Computed values

Cs3Cu2I5 (Pnma) was studied in r2SCAN+rVV10, where its calculated band gap Eg equals 2.93 eV. Experimentally, it has a band gap of 3.8 eV (single crystal).